Calculated properties

When Co7Cu in R-3m is calculated with PET-OMat-S (machine-learned potential), the bulk modulus B<sub>0</sub> is 175 GPa.
When ScUCu<sub>4</sub>Si<sub>4</sub> in Imma is calculated with DFT-PBEsol, the magnetization M is 0.19 μ_B/atom.
When Mg<sub>4</sub>Pt<sub>5</sub>Cu in P4/mmm is calculated with DFT-r2SCAN, the calculated electronic band gap is 0.00 eV.
When a Rh-for-Co substitution in Ir<sub>7</sub>Co in Fm-3m (1 out of 4) is calculated with PBEsol+DMFT, the highest long-lived on-site d-electron moment in the paramagnetic (PM) phase is 0.725 μB and the instantaneous d-shell moment (maximum over sites) is 1.644 μB.
We ran DFT-r2SCAN on a SrPtH<sub>4</sub>(001) slab in Immm (film thickness 14.0 Å) and found that its surface energy per unit area is 0.28 J m-2.
We ran DFT-r2SCAN on W<sub>9</sub>Tl<sub>2</sub>Si<sub>16</sub> in P1 (short dopant–dopant distance) and found that its d<sub>min</sub>(Tl–Tl) is 2.735 Å.
When an atomically thin sheet of PdP<sub>2</sub>S<sub>6</sub> in C2 (2 ML) is calculated with rVV10, the ionisation energy is 6.27 eV.
We ran DFT-HSE06 on the (100) CuGe2PdSr surface in I-4m2 (6.5 Å thin film) and found that its work function φ is 3.63 eV.
We ran DFT-HSE06 on Pd<sub>6</sub>CuBi in P4/mmm and found that its density of states within about 0.4 eV of the Fermi energy is 0.592 states/eV per atom.
When a slab cut parallel to the (10-10) plane of Hf<sub>2</sub>AlB<sub>6</sub> (film thickness ca. 9 Å, Miller–Bravais indices {11-20} in the hexagonal parent, Ti substitution at the outermost Hf positions) is calculated with DFT-HSE06, the work function φ is 4.68 eV.
When a CaPtP(11-20) slab in P-6m2 (film thickness 4.0 Å) is calculated with vdW-DF, the calculated electronic band gap is 0.00 eV.
We ran DFT-PBEsol on a neutral Hg vacancy in ordered Cd<sub>0.25</sub>Hg<sub>0.25</sub>Zn<sub>0.5</sub>Se in P-42m (32-atom supercell, elemental reference states) and found that its energy of formation is 2.22 eV.